DFT results

Pd2Al3 (P63/mmc) by PET-OMat-S (machine-learned potential) => formation energy from the elements -0.57 eV/atom
Ir2PtNi intermetallic (I-4m2) by vdW-DF2 (remark: doubtful: it includes the strain energy of another functional's geometry) => formation energy from the elements 0.16 eV/atom
Pt5Cu (Cmmm) by rVV10 (remark: doubtful: it includes the strain energy of another functional's geometry) => formation energy from the elements -0.05 eV/atom
Au4Ni3 intermetallic (Cm) by PET-OMat-S (machine-learned potential) => formation energy from the elements 0.09 eV/atom